r2SCAN predicts that TaW2 [Fmmm] has a N(E) within ~0.2 eV of E_F of 0.429 states/eV per atom and a mean Fermi velocity ⟨v_F⟩ of 7.874 10⁵ m/s.